V₁₂IrRh₃ (space group #202) / MACE-MPA-0 (machine-learned potential) / bulk elastic modulus 205 GPa
Ti₆InBi (space group #200) / vdW-DF-cx / N(E) within ~0.4 eV of EF 1.509 states/eV per atom
CaYPt4Sn2 (space group P-6m2) / HISS / calculated bandgap energy 0.0 eV
GaAl4N5 (space group I4/m), (110) surface, 13.7 Å film / DFT (PBEsol) / specific surface energy 2.3 J m⁻²